Computed values

We ran DFT-LDA on Ti-substituted Hf0.5Zr0.5O2 with the tetragonal P42/nmc structure and an Ti cation fraction of 12.5% (coherent with the (001) plane of the polar phase at -2% biaxial strain, in its own most stable orientation, one SQS supercell (Hf14Zr14Ti4O64)) (remark: the same calculation in r2SCAN+rVV10 missed its lab check; the tetragonal cell is distorted, and is tetragonal only on average) and found that its energy relative to the polar Pca21 film is 11.6 meV per formula unit.
When Zn(C2H5)2* → Zn(C2H5)* + C2H5* on Ir(111) with 4.8 C2H5/nm² preadsorbed (A = 1.03 nm²) is calculated with harmonic transition-state theory on RPBE//rev-vdW-DF2 (remark: may be too fast, as any rise to the separated fragments isn't counted), the log10 of the reaction probability per collision from the gas (300 °C, if the layer doesn't block it) is -18.4.
When the homogeneous gas reaction in which HfI4 and SiCl4 swap ligands to yield HfClI3 and SiCl3I is calculated with r²SCAN-D4//ωB97X-D3(BJ) (remark: not checked against measurements), the activation enthalpy at 298 K (from separated reactants, singlet path) is 107.1 kJ/mol.
When an O atom (of a hydroxyl; neighbours Zn at 1.96 Å (which has 4 O), Zn at 2.00 Å (5 O), In at 2.29 Å (6 O); H at 1.020 Å; 1.02 Å from the defect) at interstitial H (charge +1; as a hydroxyl; nearest metals Zn at 2.4 Å, Zn at 2.4 Å, Zn at 2.5 Å, In at 2.7 Å and Zn at 2.8 Å) in amorphous indium gallium zinc oxide with an atomic ratio of In:Ga:Zn = 1:1:2 (1 eV broadening applied, energy calibrant: measured ZnO peak) is calculated with r²SCAN with a full core hole (remark: not checked against measurements; a learned potential made the glass; includes a lasting rearrangement of the glass), the peak cross-section of the O K-edge absorption (1st of 2 peaks) is 0.67 Mb and the peak cross-section of the O K-edge absorption (2nd of 2 peaks) is 1.47 Mb.